Task: estimate the HSE06+D3(BJ) result for SnPtS₂Se₂ (C2/m) (-0.8% uniaxial strain along [001]).
Answer: computed bandgap energy 0.94 eV

Task: estimate the DFT (PBEsol) result for rock-salt HgSe (Fm3̄m).
Answer: computed bandgap energy 0.00 eV
In experiments on HgSe (F-43m), the band gap is 0.0 eV (zero-gap material).